Ni1 Pt2 Si4(11-20) surface (space group No. 166), thickness t = 7.5 Å by GGA-PBEsol => density of states within about 0.2 eV of the Fermi energy 0.426 states/eV per atom
Al3 Cu2 (space group No. 164) by HSE => density of states within about 0.2 eV of the Fermi energy 0.195 states/eV per atom
Au3 In4 Sb2(100) surface (space group No. 71), thickness t = 9.3 Å by GGA-PBEsol => density of states within about 0.2 eV of the Fermi energy 0.406 states/eV per atom
B19′ TiPd(010) surface, thickness t = 13.6 Å by LDA => density of states within about 0.2 eV of the Fermi energy 1.335 states/eV per atom
Al3 Mn1 Sc3 Si2 (space group No. 189) by LDA (remark: not the ground state) => density of states within about 0.2 eV of the Fermi energy 0.661 states/eV per atom, spin polarization near the Fermi level -61.95 %, largest local magnetic moment (spin contribution) 1.541 μ_B
C1 Sn1 Ta1 Zr1(10-10) surface (space group No. 164), thickness t = 11.4 Å by HSE => density of states within about 0.2 eV of the Fermi energy 0.486 states/eV per atom
alpha-NiS (space group No. 194) by LDA => density of states within about 0.2 eV of the Fermi energy 0.612 states/eV per atom
C1 Cr1 N1 W1(11-20) surface (space group No. 156), thickness t = 4.2 Å by GGA-PBEsol => density of states within about 0.2 eV of the Fermi energy 0.678 states/eV per atom, spin polarization near the Fermi level 14.39 %, largest local magnetic moment (spin contribution) 0.403 μ_B
MgLa2NbO6 (space group R-3) by HSE => density of states within about 0.2 eV of the Fermi energy 0.350 states/eV per atom
ordered ZrS₀.₅Se₀.₅Te (space group No. 6) by optB86b-vdW => density of states within about 0.2 eV of the Fermi energy 0.203 states/eV per atom
Au1 Pt2(110) surface (space group No. 139), thickness t = 7.9 Å by BEEF-vdW => density of states within about 0.2 eV of the Fermi energy 1.263 states/eV per atom
ZrAgAl, (001) film, about 11 Å thick (on the ordered crystal's own axes), with Au for the outermost Ag by GAM => density of states within about 0.2 eV of the Fermi energy 0.606 states/eV per atom
Cu1 Ga1 Ge1(110) surface (space group No. 216), thickness t = 8.2 Å by r²SCAN => density of states within about 0.2 eV of the Fermi energy 0.264 states/eV per atom
Cu2NiAsS4 (space group I-42m), (100) surface, 5.2 Å film by r²SCAN => density of states within about 0.2 eV of the Fermi energy 0.290 states/eV per atom
Co1 Ni4 Pt4(100) surface (space group No. 139), thickness t = 15.8 Å by r²SCAN => density of states within about 0.2 eV of the Fermi energy 0.931 states/eV per atom, spin polarization near the Fermi level -61.59 %, largest local magnetic moment (spin contribution) 2.226 μ_B
Mo1 Ta1(100) surface (space group No. 12), thickness t = 7.9 Å by GGA-PBEsol (remark: doubtful) => density of states within about 0.2 eV of the Fermi energy 0.773 states/eV per atom
Co1 Ir2 Zn1, (110) film, around 8 angstroms thick, outermost cobalt swapped out for iron by LDA => density of states within about 0.2 eV of the Fermi energy 1.084 states/eV per atom, spin polarization near the Fermi level -14.46 %, largest local magnetic moment (spin contribution) 2.739 μ_B
Co3 Fe2(0001) surface (space group No. 166), thickness t = 4.0 Å by LDA => density of states within about 0.2 eV of the Fermi energy 1.317 states/eV per atom, spin polarization near the Fermi level -62.19 %, largest local magnetic moment (spin contribution) 2.575 μ_B, magneto-crystalline anisotropy energy per atom (positive values indicate an easy axis) 0.108 meV per atom, orbital magnetic moment of the most magnetic element 0.056 μ_B
Se4 Sn3 (space group No. 12) by r²SCAN => density of states within about 0.2 eV of the Fermi energy 0.383 states/eV per atom
Cu1 Mn1 Zr2(110) surface (space group No. 123), thickness t = 9.0 Å by BLYP => density of states within about 0.2 eV of the Fermi energy 1.029 states/eV per atom
Co2 Ge1 P1 Sr1 (space group No. 107) by GGA-PBEsol => density of states within about 0.2 eV of the Fermi energy 0.583 states/eV per atom
Ba1 Co1 Mn1 P2(100) surface (space group No. 119), thickness t = 5.7 Å by r²SCAN+rVV10 (remark: doubtful) => density of states within about 0.2 eV of the Fermi energy 0.370 states/eV per atom, spin polarization near the Fermi level 8.06 %, largest local magnetic moment (spin contribution) 3.561 μ_B
Al3 La3 Si1(010) surface (space group No. 44), thickness t = 6.6 Å by HSE => density of states within about 0.2 eV of the Fermi energy 0.678 states/eV per atom
Ir2 Ni1, (001) film, film thickness ~12 Å, {110}-oriented with respect to the parent cubic axes, Cu in place of the outermost Ir by rev-vdW-DF2 => density of states within about 0.2 eV of the Fermi energy 1.261 states/eV per atom
Au3 Zn1(11-20) surface (space group No. 187), thickness t = 7.3 Å by HSEsol => density of states within about 0.2 eV of the Fermi energy 0.259 states/eV per atom
Ga5 Mn2, (100) film, around 9 angstroms thick, outermost gallium swapped out for indium by HSE => density of states within about 0.2 eV of the Fermi energy 0.269 states/eV per atom, spin polarization near the Fermi level -12.41 %, largest local magnetic moment (spin contribution) 3.807 μ_B
H2 Sm1(110) surface (space group No. 225), thickness t = 9.6 Å by r²SCAN => density of states within about 0.2 eV of the Fermi energy 1.240 states/eV per atom, spin polarization near the Fermi level 93.96 %, largest local magnetic moment (spin contribution) 5.473 μ_B
Ba1 In2 Y1(110) surface (space group No. 123), thickness t = 13.8 Å by LDA => density of states within about 0.2 eV of the Fermi energy 0.815 states/eV per atom
Nb1 Si6 Ti2(001) surface (space group No. 21), thickness t = 6.6 Å by HSE => density of states within about 0.2 eV of the Fermi energy 0.701 states/eV per atom
Ge1 N2 Sr6(110) surface (space group No. 12), thickness t = 9.5 Å by GGA-PBEsol => density of states within about 0.2 eV of the Fermi energy 0.617 states/eV per atom
Ge2 Ir1 La3 Sn3(10-10) surface (space group No. 189), thickness t = 6.6 Å by GGA-PBEsol => density of states within about 0.2 eV of the Fermi energy 0.578 states/eV per atom
CaCu2As2 (space group P4/nmm), (100) surface, 4.1 Å film by GGA-PBEsol => density of states within about 0.2 eV of the Fermi energy 0.481 states/eV per atom